At the DFT-r2SCAN level, HfTi2Sb (P42/mmc, no. 131) shows a crystal density of 8.54 g/cc, an E_hull (compound itself excluded from the hull) of 101 meV per atom, an energy of cohesion of 4.92 eV atom⁻¹ and a density of states at the Fermi level of 0.84 per eV per atom.
According to DFT-r2SCAN, CsAlSe2 (C2/c) has a crystal density of 3.79 g/cc, an E_hull (compound itself excluded from the hull) of -109 meV per atom and an energy of cohesion of 3.73 eV atom⁻¹.
At the DFT-r2SCAN level, B2 ScCu (Pm-3m) shows a crystal density of 5.32 g/cc, an energy of cohesion of 4.23 eV atom⁻¹ and a density of states at the Fermi level of 0.62 per eV per atom.
According to DFT-r2SCAN, Ag2CuPSe4 (Pmn21, no. 31) has a crystal density of 5.68 g/cc, an E_hull (compound itself excluded from the hull) of 20 meV per atom and an energy of cohesion of 3.05 eV atom⁻¹.
At the r²SCAN+D4 level, TiNF (P4/nmm, no. 129) shows a crystal density of 3.91 g/cc.
According to DFT-r2SCAN, RbAuF2 (R-3m, no. 166) has a crystal density of 5.15 g/cc, an E_hull (compound itself excluded from the hull) of 105 meV per atom and an energy of cohesion of 3.31 eV atom⁻¹.
According to r²SCAN+rVV10, Na6O2(O2) (P-1, no. 2) has a crystal density of 2.48 g/cc and an energy of cohesion of 3.11 eV atom⁻¹.
At the DFT-r2SCAN level, CsInF4 (P4/mbm, no. 127) shows a crystal density of 4.82 g/cc, an E_hull (compound itself excluded from the hull) of 6 meV per atom and an energy of cohesion of 4.02 eV atom⁻¹.
At the DFT-r2SCAN level, LiScSn2 (P4/mmm, no. 123) shows a crystal density of 5.62 g/cc, an E_hull (compound itself excluded from the hull) of 12 meV per atom, an energy of cohesion of 3.54 eV atom⁻¹ and a density of states at the Fermi level of 0.39 per eV per atom.
According to r²SCAN+rVV10, KCo2Sb2 (I4/mmm, no. 139) has a crystal density of 5.68 g/cc, an E_hull (compound itself excluded from the hull) of 180 meV per atom, an energy of cohesion of 3.39 eV atom⁻¹ and a density of states at the Fermi level of 0.38 per eV per atom.
At the DFT-r2SCAN level, NaLiCdO2 (I212121, no. 24) shows a crystal density of 4.44 g/cc, an E_hull (compound itself excluded from the hull) of 35 meV per atom and an energy of cohesion of 3.37 eV atom⁻¹.
At the DFT-PBE level, YPd2Cd3 (P6/mmm) shows a crystal density of 8.39 g/cc, an E_hull (compound itself excluded from the hull) of 70 meV per atom, an energy of cohesion of 2.75 eV atom⁻¹ and a density of states at the Fermi level of 0.62 per eV per atom.